Simulation summary

When a (100) film of ordered Sn0.5Ge0.5 (about 11 Å thick) is calculated with PBEsol, the work function Φ is 4.32 eV.

When the (11-20) surface plane of C2LiMo (R-3m, rhombohedral) (4.6 Å film) is calculated with r²SCAN, the mean NN distance is 2.040 Å, the height difference between the highest and lowest nuclei in the film is 3.292 Å and the minimum interatomic distance is 1.949 Å.

We ran LDA on a (001) film of Al2Si2O7 (about 9 Å thick (on the ordered crystal's own axes), with Sc for the outermost Al) and found that its electron affinity (EA) is 1.21 eV.

We ran LDA on WMo3N4 (P-6m2) and found that its density of states within about 0.4 eV of the Fermi energy is 0.391 states/eV per atom.

When ordered Ga0.2Al0.8Sb (R3m, rhombohedral) is calculated with PBE, the lowest zone-centre optic mode frequency (negative when imaginary) is 34.73 cm⁻¹.

We ran PBE+D3(BJ) on the point defect V(Si)× in ordered Ge0.5Si0.5O2 (C2221, orthorhombic) (24-atom cell) and found that its total spin moment ms of the cell is 4 μ_B and its maximum local spin moment is 0.971 μ_B.

We ran SevenNet-0 (machine-learned potential) on the (101) surface plane of BCo2 (I4/mcm, tetragonal) (6.5 Å film) and found that its surface formation energy is 2.27 J/m².

When CaZn3F8 (Pm-3m) is calculated with PBEsol (remark: doubtful: the cell and its end members may not have kept one structure), the formation energy referenced to the Fm-3m phases of CaF2 and ZnF2 is 30.27 meV atom⁻¹.

When the (100) surface plane of Cu5Ni (C2/m, monoclinic) (8.2 Å film) is calculated with r²SCAN, the mean NN distance is 2.478 Å, the height difference between the highest and lowest nuclei in the film is 6.162 Å and the minimum interatomic distance is 2.457 Å.

We ran r2SCAN+D3(BJ) on the point defect V(Te)× (next to 3 Sn) in S2SnTe2Ti (P3m1, trigonal) (24-atom cell, from the pure elements) and found that its formation enthalpy is 0.58 eV.

When Mg3Cd5Hg2S2Se8 (Pm) is calculated with LDA (remark: doubtful: it includes the strain energy of another functional's geometry), the formation energy referenced to the R3m phases of Cd4HgSSe4 and Mg4HgSSe4 is 7.592 meV atom⁻¹.

When Bi substituting for Te in Ge4S2SeTe (Pm) (1 in 4) is calculated with r2SCAN+rVV10, the substitutional energy is 1.09 eV.

We ran PBE+D3(BJ) on the point defect V(O)× (next to 3 Pt) in IrO4Pt (P-3m1, trigonal) (24-atom cell) and found that its average outward breathing displacement of the defect's nearest neighbours is -0.072 Å and its displacement d_max of the most displaced host atom is 0.085 Å.

We ran PBEsol on the point defect Pb(Nb) in CN3Nb2Ti2 (I4/mmm, tetragonal) (1 in 8) and found that its density of states within about 0.4 eV of the Fermi energy is 0.415 states/eV per atom.

When the point defect Hf(i)× in HfSSe3Zr (P3m1, trigonal) (under +0.75% of biaxial strain in the (0001) plane, 24-atom cell, from the pure elements) is calculated with PET-OMat-S+D3(BJ) (machine-learned potential), the formation enthalpy is -1.77 eV.

When the (010) surface plane of ordered Ga0.75Al0.25N (Cm, monoclinic) (7.9 Å film) is calculated with PBEsol, the electron affinity (EA) is 3.88 eV.